Simulation summary

Calculations on K2WBr5Cl in No. 107 with DFT (r2SCAN) (remark: doubtful: it includes the strain energy of another functional's geometry) yield an excess enthalpy over a mechanical mixture of Fm-3m K2WCl6 and Fm-3m K2WBr6 of 2.755 meV atom⁻¹.